transition-state theory on HSE06-D3(BJ)//r2SCAN+rVV10 gives the etch step (*Ge)3GeH + MeOH(g) → (*Ge)3Ge(OCH3) + H2(g) (MeOH replacing H) on Ge(111), with one H on each top Ge atom (1.25 nm² cell) (remark: r2SCAN+rVV10 missed its lab check on barriers) a log base 10 of the number of barrier crossings per second per open site from the gas at 25 °C and 1 Torr of -22.9, a log base 10 of the number of barrier crossings per second per open site from the gas at 250 °C and 1 Torr of -12.3, a log base 10 of the number of barrier crossings per second per open site from the gas at 600 °C and 1 Torr of -6.4, a log₁₀[k(25 °C)/s⁻¹] for reaction from the adsorbed complex of -15.9 and a log₁₀[k(250 °C)/s⁻¹] for reaction from the adsorbed complex of -4.2.
transition-state theory on RPBE//r2SCAN+rVV10 predicts that the etch step (*N)SiF3 + HF(g) → *NH + SiF4(g) (HF breaking the last Si-N back bond, with a neighbouring group of the surface as the proton's relay; once the site has reacted with 2 HF; the site also has a dative bond to *NH2) on (10-10) surface of β-Si3N4 terminated by NH2 (4.5 nm⁻²) and NH (4.5 nm⁻²) (lateral cell size: 1.32 nm²) (remark: r2SCAN+rVV10 missed its lab check on barriers; this method's largest rise lies between other states) has a log base 10 of the number of barrier crossings per second per open site from the gas at 250 °C and 1 Torr of 0.2, a log base 10 of the number of barrier crossings per second per open site from the gas at 600 °C and 1 Torr of 2.4, a log₁₀[k(25 °C)/s⁻¹] for reaction from the adsorbed complex of -0.1, a log₁₀[k(250 °C)/s⁻¹] for reaction from the adsorbed complex of 6.7 and a log₁₀[k(600 °C)/s⁻¹] for reaction from the adsorbed complex of 10.3.
transition-state theory on HSE06-D3(BJ)//r2SCAN+rVV10 gives the reaction O-AlMe(OH)* + H2O → O-Al(OH)2* + CH4 (co-reactant's ligand exchange; following O-H* + AlMe3 → O-AlMe2* + CH4 and then O-AlMe2* + H2O → O-AlMe(OH)* + CH4; the grafted Al is bonded to one O and one OH of the surface) on (101) surface of α-cristobalite SiO2 with 4.9 Q³ silanols per nm² (computational cell spanning 1.63 nm^2) (remark: r2SCAN+rVV10 missed its lab check on barriers) a decadic logarithm of the rate of passage over the barrier (s⁻¹ per empty site) starting from gas at 1 Torr and 200 °C of -1.4, a decadic logarithm of the rate of passage over the barrier (s⁻¹ per empty site) starting from gas at 1 Torr and 300 °C of -0.9, a decadic logarithm of the rate of passage over the barrier (s⁻¹ per empty site) starting from gas at 1 Torr and 400 °C of -0.5, a log10(k_f/s⁻¹) at 100 °C starting from the adsorbed pre-reaction complex of -4.3, a log10(k_f/s⁻¹) at 200 °C starting from the adsorbed pre-reaction complex of -0.8 and a log10(k_f/s⁻¹) at 300 °C starting from the adsorbed pre-reaction complex of 1.6.
transition-state theory on rev-vdW-DF2//r2SCAN+rVV10 gives the etch step (*Si)2SiBr2 + H2O(g) → (*Si)SiBr2(OH) + *SiH (H2O breaking the Si-Si back bond; once the site has reacted with 1 Br2) on Si(100)-(2×1), with one Br on each dimer atom (1.18 nm² cell) (remark: r2SCAN+rVV10 missed its lab check on barriers; includes the strain of a crowded layer; one ligand starts as a bridge to another atom; other bonds change too) a log base 10 of the number of barrier crossings per second per open site from the gas at 25 °C and 1 Torr of -4.8, a log base 10 of the number of barrier crossings per second per open site from the gas at 250 °C and 1 Torr of -2.3, a log base 10 of the number of barrier crossings per second per open site from the gas at 600 °C and 1 Torr of -0.9, a log₁₀[k(25 °C)/s⁻¹] for reaction from the adsorbed complex of 1.8 and a log₁₀[k(250 °C)/s⁻¹] for reaction from the adsorbed complex of 5.3.